LAK ΔSCF on r2SCAN geometries gives an O atom (of a hydroxyl; neighbours Zn at 1.93 Å (which has 4 O), Ga at 1.94 Å (6 O); H at 0.973 Å; 0.97 Å from the defect) at interstitial H (charge -1; as a hydroxyl; nearest metals Zn at 2.3 Å, Ga at 2.4 Å, Zn at 2.9 Å, Ga at 2.9 Å and Ga at 3.1 Å) in amorphous Ga-Zn oxide (Ga:Zn = 2:1) (remark: a learned potential made the glass; metals trap two of the electrons; includes a lasting rearrangement of the glass; without the cell's charged background, about 0.2 eV higher per unit of positive charge) a ΔEB(O 1s) with respect to the pristine-film O average of 0.79 eV.
PBEsol ΔSCF on HSE06 geometries gives an O atom (bonded to 1 H at 0.97 Å, 2 Zn at 1.99 to 2.05 Å and 1 In at 2.22 Å; bonded to the added H; 6.7 Å into the amorphous InGaZn4O7 from the other interface) at interstitial H (charge +1; 6.9 Å into the amorphous InGaZn4O7 from the interface) in a stack of a-Al2O3/a-InGaZn4O7 stack (remark: atoms' shifts narrowly missed their lab check; one small model of the interface; atoms move off their sites) a defect-induced shift in the O 1s binding energy of the same atom of 1.68 eV, an O 1s initial-state shift referenced to the same atom without the defect of 1.10 eV and a core-hole screening contribution to the O 1s shift with respect to the same atom in the absence of the defect of 0.58 eV.